Task: estimate the PBE+D3(BJ) result for an isolated sheet of monoclinic PtSnS₄ (space group C2/m) (N = 2 layers).
Answer: ionization energy 6.02 eV